Computed values

Calculations on CuAlCo5 [I4mm] (under biaxial strain of +0.8% in the (001) plane) with GGA-PBEsol yield a lattice parameter a of 2.577 Å, a unit-cell edge length c of 22.95 Å, a crystal density of 8.392 g/cm^3, an average distance from each atom to its closest neighbor of 2.421 Å, a shortest Al–neighbor distance in the first coordination shell of 2.451 Å and a longest Al bond length in the first coordination shell of 2.577 Å.

Calculations on MnAgCuAl [F-43m] (-1% biaxial strain in the (001) plane) with r²SCAN yield a magnetic moment per atom of 1.0 μ_B/atom.

With GGA-PBEsol, we obtain for HfC12 [Fm-3m] a reflectivity R(λ = 589 nm) of 63.95 %, a 589 nm refractive index of 2.834, an imaginary refractive index (589 nm) of 4.093, a 193 nm refractive index of 1.525 and an imaginary refractive index (193 nm) of 1.970.

Calculations on Co4WTa [P-3m1] with AM05 yield a density of states within about 0.4 eV of the Fermi energy of 1.464 states/eV per atom.